Computed values

When AgCu3In in Cm, No. 8 (at a pressure of 20 GPa) is calculated with r2SCAN, the lattice constant a is 7.602 angstrom, the unit-cell edge length b is 3.988 angstrom, the lattice constant c is 5.273 angstrom, the mass density is 10.64 g/cm3, the avg. NN distance r_NN is 2.482 angstrom and the shortest Cu–neighbor distance in the first coordination shell is 2.428 angstrom.

When Ge3SiTiW in C2, No. 5 is calculated with r2SCAN, the lattice constant a is 4.833 angstrom, the unit-cell edge length b is 8.660 angstrom, the lattice constant c is 4.944 angstrom, the mass density is 8.784 g/cm3, the avg. NN distance r_NN is 2.553 angstrom and the average distance d_avg from W to the 14 nearest atoms is 2.902 angstrom.